polar orthorhombic Hf₀.₅Zr₀.₅O₂ (space group 29) with cation-site B at 6.25% and compensating O vacancies on 1.56% of the O sublattice, stress-free, one quasi-random Hf15Zr15B2O63 cell, uniform polarization reversal through the tetragonal structure | r2SCAN (remark: not checked against measurements; the tetragonal structure is distorted) | polarisation switching barrier 91.0 meV per formula unit | energy difference between the reversed and initial states at fixed dopant positions 13.1 meV per formula unit | half of the polarisation reversal 2P_s along the c-axis 44.3 μC/cm2
w-ZnO:Sr with Sr at 16.7% of cation sites, stress-free, one quasi-random Zn40Sr8O48 cell, uniform polarization reversal through the layered hexagonal structure | PBEsol (remark: not checked against measurements) | polarisation switching barrier 131.8 meV per formula unit | energy difference between the reversed and initial states at fixed dopant positions 5.2 meV per formula unit | half of the polarisation reversal 2P_s along the c-axis 76.2 μC/cm2
polar orthorhombic Hf₀.₅Zr₀.₅O₂ (space group 29) with cation-site Cd at 9.38% and compensating O vacancies on 4.69% of the O sublattice, stress-free, one quasi-random Zr15Hf14Cd3O61 cell, uniform polarization reversal with oxygen crossing the cation planes, through Pbcm | r²SCAN+rVV10 (remark: not checked against measurements; the polar phase is strongly distorted; a more distorted form of the stress-free polar phase is lower) | polarisation switching barrier 183.8 meV per formula unit | energy difference between the reversed and initial states at fixed dopant positions 52.3 meV per formula unit | half of the polarisation reversal 2P_s along the c-axis 71.8 μC/cm2
HfO₂:Zr (Pca2₁, Zr on 25% of cation sites), stress-free, one quasi-random Hf24Zr8O64 cell, uniform polarization reversal through the tetragonal structure | r2SCAN (remark: not checked against measurements) | polarisation switching barrier 72.5 meV per formula unit | energy difference between the reversed and initial states at fixed dopant positions -0.1 meV per formula unit | half of the polarisation reversal 2P_s along the c-axis 52.1 μC/cm2
wurtzite GaN with Sc on 25% of the cation sites, with the dopants filling whole columns along c, stress-free, Ga36Sc12N48 cell, lowest unconstrained path found for polarization reversal in 48 formula units | r2SCAN (remark: not checked against measurements) | polarisation switching barrier 93.1 meV per formula unit
HfO₂ in the polar orthorhombic Pca2_1 structure with Al replacing 6.25% of the cations and O vacancies on 1.56% (compensating) and 1.56% (uncompensated) of the O sites, stress-free, one quasi-random Hf30Al2O62 cell, uniform polarization reversal with oxygen crossing the cation planes, through Pbcm | HSE06 on r²SCAN+rVV10 geometries (remark: not checked against measurements) | polarisation switching barrier 185.5 meV per formula unit
polar orthorhombic ZrO₂ (space group Pca2_1) with 12.5% of the cations replaced by Sc and 12.5% by Nb, stress-free, one quasi-random Zr24Sc4Nb4O64 cell, uniform polarization reversal through the tetragonal structure | r²SCAN+rVV10 (remark: not checked against measurements) | polarisation switching barrier 39.2 meV per formula unit | energy difference between the reversed and initial states at fixed dopant positions -0.6 meV per formula unit | half of the polarisation reversal 2P_s along the c-axis 54.3 μC/cm2
w-Al₀.₈₃Sc₀.₁₇N:In with In at 2.08% of cation sites, stress-free, one quasi-random Al39Sc8InN48 cell, uniform polarization reversal through the layered hexagonal structure | LDA (remark: not checked against measurements) | polarisation switching barrier 124.2 meV per formula unit | energy difference between the reversed and initial states at fixed dopant positions 1.3 meV per formula unit | half of the polarisation reversal 2P_s along the c-axis 124.7 μC/cm2